Calculated properties

compound & space group & case & theory & result \\
\hline
rhombohedral Ga$_3$NO$_3$ & No. 166 & +2% [11-20] uniaxial strain & CHGNet 0.3.0 (machine-learned potential) & E(ε) − E(0) 1.957 meV per atom; uniaxial tensile stress (negative in compression) 3.009 GPa \\
Mg3ZnO4 & R-3m & +1% uniaxial strain along [11-20] & DFT (PBE) & E(ε) − E(0) 0.753 meV per atom; uniaxial tensile stress (negative in compression) 2.435 GPa \\
trigonal Co$_5$PdNi$_4$ & No. 156 & -0.75% (0001) biaxial strain & EAM (force field) & E(ε) − E(0) 1.428 meV per atom; average of the two in-plane principal stresses (tension taken as positive) -2.706 GPa \\
tetragonal ordered Sn$_{0.5}$Ge$_{0.5}$Te & No. 123 & +3% (001) biaxial strain, out-of-plane dimension fixed & PET-OMat-S (machine-learned potential) & E(ε) − E(0) 18.19 meV per atom; average of the two in-plane principal stresses (tension taken as positive) 2.997 GPa \\
hexagonal TaMoN$_2$ & No. 194 & -1.5% (10-10) biaxial strain & MACE-MPA-0 (machine-learned potential) & E(ε) − E(0) 10.26 meV per atom; average of the two in-plane principal stresses (tension taken as positive) -10.43 GPa \\
zinc-blende GaAs & No. 216 & +2% [110] uniaxial strain & bond-order (force field) & E(ε) − E(0) 2.997 meV per atom; uniaxial tensile stress (negative in compression) 2.118 GPa \\
SnGeSi2O8 & Immm & +2% uniaxial strain along [100] & CHGNet 0.3.0 (machine-learned potential) & E(ε) − E(0) 4.494 meV per atom; uniaxial tensile stress (negative in compression) 7.388 GPa \\
orthorhombic ordered Si$_{0.125}$Ge$_{0.875}$ & No. 38 & +1% [010] uniaxial strain & Tersoff (force field) & E(ε) − E(0) 1.016 meV per atom; uniaxial tensile stress (negative in compression) 1.455 GPa \\